With r²SCAN+rVV10, we obtain for GdBiI6 (No. 163) a largest local moment of 7.01 Bohr magnetons, a μ_0M_s of 0.24 T and an energy gain of the FM state over the most stable alternative spin configuration of 0.0 meV per magnetic atom. With r²SCAN, we obtain for LiMoS2 (No. 2) a crystal density of 4.50 g/cm^3, a decomposition energy (negative if stable) of 12 meV per atom and an atomization energy per atom of 4.42 eV/atom. With PBE linear response, mean field, we obtain for NbMn2Co4Si (No. 123) (transition: Curie) a Curie temperature T_C in the mean-field approximation (linear-response method) of 1264 K. Calculations on Hf2W2SiH5 (No. 129) with HSE06 yield a computed VBM–CBM gap of 0.00 eV. With r²SCAN with spin-orbit coupling, we obtain for IrPSe (No. 29) a r²SCAN conduction-band-edge Rashba constant of 0.18 eV Å, a uniaxial spin fraction at the CB edge (r2SCAN) of 55 %, a r²SCAN-calculated overall uniaxial share of spin polarisation at the conduction band edge of 55 % and a valley splitting Δ_v of the valence band edge at the r²SCAN level of 0.000 meV. With r²SCAN, we obtain for CaSiF6 (No. 148) a mean atomic volume of 13.5 Å³ per atom. With r²SCAN, we obtain for YCrFeSi2 (No. 129) a crystal density of 5.15 g/cm^3, an atomization energy per atom of 4.87 eV/atom and a N(E_F) of 0.32 per eV per atom. Calculations on RbFeBrCl2 (No. 72) (transition: Néel) with r²SCAN fit to orders, Monte Carlo yield a Néel point from a spin-model fit to magnetic orders of 224 K. Calculations on antiperovskite Ca3SbN with DD-r²SCANH with spin-orbit coupling yield a minimum direct energy gap less the fundamental gap with the dielectric-dependent hybrid DD-r²SCANH of 0.00 eV. With HSE06, we obtain for elpasolite Cs2LiLaBr6 (No. 225) a computed direct band gap of 5.32 eV. Calculations on Li3CoMnO5 (No. 12) with r²SCAN+U yield a spin polarisation of the current along its most favourable direction of 0.0 %, a maximum altermagnetic splitting ΔE_max of 0.00 eV and an average altermagnetic spin splitting of 0.000 eV. With r²SCAN+rVV10, we obtain for Ba2AgO2Cl (P63/mmc) a mean atomic volume of 25.6 Å³ per atom. Calculations on Tl2SiCl6 (No. 225) with r²SCAN, on the structure from r²SCAN yield an ε_∞ (r2SCAN) of 3.60. With r²SCAN, we obtain for Rb2Li3In3O7 (No. 157) a formation energy from the elements of -1.79 eV/atom. With r²SCAN, we obtain for BaPa2O6 (P-3m1) a crystal density of 8.64 g/cm^3, a decomposition energy (negative if stable) of -24 meV per atom and an atomization energy per atom of 7.33 eV/atom. With r²SCAN, we obtain for CsPtPb (No. 216) a mean atomic volume of 39.5 Å³ per atom. Calculations on CoVF8 (No. 4) with r²SCAN+rVV10 yield a largest local moment of 3.01 Bohr magnetons, a μ_0M_s of 0.00 T and an energy gain of the FM state over the most stable alternative spin configuration of -114 meV per magnetic atom. With PBE, we obtain for Ti2Sn (No. 139) a crystal density of 6.14 g/cm^3, a decomposition energy (negative if stable) of 58 meV per atom, an atomization energy per atom of 4.85 eV/atom and a N(E_F) of 0.89 per eV per atom. Calculations on GdMg2N2 (No. 164) with r²SCAN yield a total magnetic moment per atom of 1.55 μ_B/atom. With r²SCAN, we obtain for MgBeO2 (No. 122) a bulk modulus B of 164 GPa. With HSE06, we obtain for AgAsF6 (No. 225) a computed direct band gap of 4.07 eV. Calculations on Rb4CO2(C2O4)2 (No. 10) with r²SCAN yield a mean atomic volume of 16.3 Å³ per atom. Calculations on RaMnAs2 (No. 25) with r²SCAN yield a mean atomic volume of 27.3 Å³ per atom. Calculations on anti-ThCr2Si2-type Gd2BiO2 with r²SCAN yield a crystal density of 8.85 g/cm^3, a decomposition energy (negative if stable) of -93 meV per atom, an atomization energy per atom of 6.07 eV/atom and a N(E_F) of 0.13 per eV per atom. With r²SCAN, we obtain for C15b Laves phase MgCu4Sn a mean atomic volume of 14.2 Å³ per atom. With r²SCAN, we obtain for LuIrGe (No. 62) (wavelength: 633, thickness: 10) a lowest principal plasma energy of 1.99 eV, a spectral reflectance at 633 nm of 43 %, a plasmonic quality factor −ε_1/ε_2 at 633 nm of 0.00, a lightness L* of 71, an a* value of 0.00 and a colour coordinate b* of 0.00. Calculations on BOF (No. 31) with r²SCAN+D4 yield a total magnetic moment per atom of 0.00 μ_B/atom. With r²SCAN+rVV10, we obtain for SrCuGe2O6 (C2/c) a largest local moment of 0.70 Bohr magnetons, a μ_0M_s of 0.00 T and an energy gain of the FM state over the most stable alternative spin configuration of -7 meV per magnetic atom. With PBE, we obtain for Sr2MgSb2 (No. 36) a crystal density of 4.25 g/cm^3, a decomposition energy (negative if stable) of -39 meV per atom and an atomization energy per atom of 2.96 eV/atom. Calculations on K2NbO3F (No. 107) with r²SCAN yield a computed VBM–CBM gap of 2.14 eV. With r²SCAN+rVV10, we obtain for Cs2NiI6 (No. 186) a total magnetic moment per atom of 0.00 μ_B/atom. Calculations on Rb2AuP (No. 63) with PBE yield a crystal density of 5.06 g/cm^3, a decomposition energy (negative if stable) of -44 meV per atom and an atomization energy per atom of 2.49 eV/atom.